Ca2HgZnTe4 [R3m] | DFT (PBEsol) | formation energy from the elements: -0.75 eV/atom